DFT results

At the DFT (PBEsol) level, Ti2HfMoC4 in C2/m shows a theoretical band gap of 0.0 eV.
At the BEEF-vdW level, neutral Ag<sub>Cr</sub> in Rb<sub>2</sub>AgCrCl<sub>6</sub> in Fm-3m (40-atom simulation cell) (remark: doubtful: the moment doesn't fit the electron count, so bands are partly filled on this k-mesh) shows a net spin moment of the cell of 9.36 μB and a largest spin moment on one atom of 2.910 μB.
At the PET-OMAD-S (machine-learned potential) level, Te<sub>Nb</sub> in 2H-NbSe<sub>2</sub> (on 1 of 8 sublattice sites) (remark: doubtful: it includes the strain energy of another functional's geometry) shows a substitution energy of 4.1 eV.
According to r²SCAN+D3(BJ)-ATM, the Sr<sub>3</sub>CaS<sub>4</sub>(110) surface in P4/mmm (slab thickness = 8.8 Å) has an ionization potential of 4.8 eV.
At the r²SCAN+SOC level, the V<sub>2</sub>Mo<sub>13</sub>(110) surface in P-1 (slab thickness = 8.3 Å) shows a work function of 3.7 eV.
At the HSE06 hybrid DFT level, neutral V<sub>Co</sub> in ThCr2Si2-type SrCo<sub>2</sub>Si<sub>2</sub> in I4/mmm (25-atom host supercell, chemical potentials taken from the elemental phases) (remark: doubtful: it includes the strain energy of another functional's geometry) shows a defect formation energy of 1.0 eV.
At the r²SCANh level, Mn substituting for Cu in AgCu2PS4 in I-42m (1 in 8) shows a theoretical widest gap near the Fermi level of 1.424 eV, a theoretical gap between filled and empty levels of 0.596 eV, a net spin moment of the cell of 4 μB and a largest spin moment on one atom of 3.879 μB.
According to DFT (PBEsol), Rh<sub>Si</sub> (next to 6 Co and 3 Ti) in TiCoSi in P31m (on 1 of 9 sublattice sites) has a substitution energy of 2.0 eV.
At the DFT-LDA level, TaV<sub>2</sub>SnS<sub>8</sub> in P2/m shows a net moment of 0.1 μB per atom.
According to DD-RSH-CAM, In<sub>2</sub>Te<sub>3</sub> in P1 (remark: doubtful: the step to a band edge, which was taken from another method's bands, may not hold here) has a theoretical widest gap near the Fermi level of 0.793 eV and a theoretical gap between filled and empty levels of 0.793 eV. Measurements on In2Te3 (sphalerite, high-temperature, F-43m) find a band gap of 1.0 eV (298 K, approximate).
According to SevenNet-0 (machine-learned potential), Cd<sub>2</sub>Hg<sub>3</sub>S<sub>2</sub>Te<sub>3</sub> in R3m has a lowest optical phonon at the zone centre (negative if imaginary) of 14.62 cm⁻¹.
According to HSE06 hybrid DFT, Ni<sub>Co</sub> in PtCoO<sub>2</sub> in R-3m (doped with 25% nickel) (remark: doubtful) has a density of states within about 0.4 eV of the Fermi level of 0.206 states/eV per atom.
According to TM, a (001) surface slab of Ra<sub>2</sub>AuO<sub>3</sub> (approximately 13 Å thick, indexed in the ordered unit cell, with Sr on the outermost Ra sites) has a work function of 2.1 eV.
According to DFT (PBEsol), the Hf<sub>2</sub>Zr<sub>3</sub>C<sub>2</sub>N<sub>3</sub>(110) surface in I4/mmm (slab thickness = 4.6 Å) has a work function of 2.6 eV.
At the DFT (PBEsol) level, the PbS(11-20) surface in P6<sub>3</sub>/mmc (slab thickness = 12.2 Å) shows an ionization potential of 4.3 eV. As measured, PbS (Fm-3m) has an ionisation energy of 5 eV (photoemission threshold).
At the r2SCAN meta-GGA level, the NaFeO<sub>6</sub>I(11-20) surface in P312 (slab thickness = 5.0 Å) shows a net moment of 0.4 μB per atom.